Calculated properties

| compound | symmetry | system | functional | remark | result |
|---|---|---|---|---|---|
| B3N5Sb2 | No. 119 | - | PBEsol | - | density of states within about 0.2 eV of the Fermi energy 0.143 states/eV per atom |
| Co3Mn5NiPt | No. 99 | - | PBEsol | doubtful | density of states within about 0.2 eV of the Fermi energy 0.757 states/eV per atom |
| Zn2VSe4 | I-4 | +2.4% biaxial strain in the (001) plane | PBEsol | - | density of states within about 0.2 eV of the Fermi energy 0.373 states/eV per atom; electron spin polarization in an energy window around E_F 99.38 %; largest local spin magnetic moment μ_spin 1.073 Bohr magnetons; strain energy E_s 3.557 meV per atom; average in-plane stress (tensile positive) 1.099 GPa |
| TiAu4 | I4/m | +1% uniaxial strain along [100] | MS-B86bl | - | density of states within about 0.2 eV of the Fermi energy 0.586 states/eV per atom |